| formula | space group | case | method | formation energy [eV] |
|---|---|---|---|---|
| Au<sub>2</sub>CuZn<sub>4</sub> | R-3m | neutral copper vacancy (VCu), 28-atom supercell, referenced to the pure elements | PET-MAD-S 1.6 (machine-learned potential) | 0.33 |
| Au<sub>5</sub>Cu<sub>3</sub> | Cmmm | neutral gold vacancy (VAu) (site 2 of 3), in the gold-rich limit, using a cell of 32 atoms | DFT (r2SCAN) | 0.89 |